{"formula": "SrYAuSe3", "sg": "P21/m", "case": "(010)-oriented surface, 4.1 Å thick layer", "xc": "GAM", "calculated smallest valence-to-conduction band gap at the same k-point [eV]": 1.436}